DFT results

## hexagonal Ba1 Se3 Ta1 [P63/mmc, no. 194], Sc substituting for Ba, on 1 of 6 sublattice sites
r²SCAN results
density of states within about 0.4 eV of the Fermi level: 0.348 states/eV per atom